S-decorated O vacancy near the interface of amorphous SiO$_2$ on amorphous InGaZnO$_4$ (interface model 2), depth in a-SiO$_2$ = 0.4 Å, relative to interface 1; TASK (remark: one site in one model; the defect moves or rebonds away from this site; includes a wider rearrangement of the stack; the same calculation in HSE06 missed its lab check); thermodynamic transition level ε(+2/0) relative to the valence band maximum of amorphous InGaZnO$_4$ 0.28 eV